Calculated properties

| crystal | space group | system | theory | magnetic moment per atom [μ_B/atom] |
|---|---|---|---|---|
| rhombohedral silver ferrite | R-3m, #166 | +3% [1-100] uniaxial strain | r²SCAN | 0.56 |